EuOs₂Ge₂ (I4/mmm)
functional: DFT (r2SCAN)
crystallographic density Dx: 12.20 g/cm^3
energy relative to the most stable decomposition products: 26 meV/atom
energy of cohesion: 5.57 eV atom⁻¹
N(EF): 0.87 per eV per atom

PbHfS₃ (Pnma)
functional: DFT-PBE
crystallographic density Dx: 6.41 g/cm^3
energy relative to the most stable decomposition products: 4 meV/atom
energy of cohesion: 4.87 eV atom⁻¹
experiment: density 6.84 g/cm³ (orthorhombic, X-ray density)

Eu5Nb4VO20 (I41/a)
functional: DFT (r2SCAN)
remark: the magnetic order is undecided
magnetic moment per atom: 1.0 μB per atom

LaZn₃ (Cmcm)
functional: DFT-PBE
shear modulus G: 22.7 GPa
Young modulus: 60 GPa

(PH₂Cl)(PCl₃)(POCl₃)·H₂O (P1)
functional: r²SCAN+D4
calculated band gap: 3.5 eV

ScNbO₃(TeO₃) (P3)
functional: hybrid DFT (HSE06)
calculated direct band gap: 3.83 eV
crystallographic density Dx: 5.18 g/cm^3
energy relative to the most stable decomposition products: 158 meV/atom

K₆Mg₅(CO₃)₈ (R3̄)
functional: r²SCAN+rVV10
incompressibility: 78 GPa

PrFeSi2 (Cmcm)
functional: DFT-PBE
formation energy: -0.6 eV atom⁻¹

HgNiMn₂O₆ (R3̄)
functional: DFT-PBE
magnetic moment per atom: 0.0 μB per atom

HgPt₂I₆ (P2₁/c)
functional: hybrid DFT (HSE06)
calculated band gap: 2.4 eV

CsCl-type CuBe
functional: PBEsol, Reuss's bound at 300 K
Reuss-averaged bulk modulus at room temperature (PBEsol): 146.9 GPa

Pb₃TeO₆ (C2/m)
functional: DD-r²SCANH with spin-orbit coupling
calculated band gap: 3.6 eV